Calculated properties

tetragonal InB$_3$As$_2$Sb$_2$ [P$\bar{4}$m2] by HSE => calculated smallest direct gap 0.564 eV, shear modulus (Hill average) 69.97 GPa, Young's modulus (Hill average) 169.1 GPa, elastic constant C11 200.8 GPa, elastic constant C12 23.50 GPa, elastic constant C13 58.82 GPa
Hf2PtSe6 [R-3] by HSE06+D3(BJ) => calculated smallest direct gap 1.668 eV, hole mass (harmonic mean over directions) 0.289 m_e
monoclinic TiNa$_2$O$_3$ [C2/c] by HSE => calculated smallest direct gap 5.515 eV
rhombohedral Ga$_2$Al$_2$YN$_5$ [R3m] by LDA => calculated smallest direct gap 2.176 eV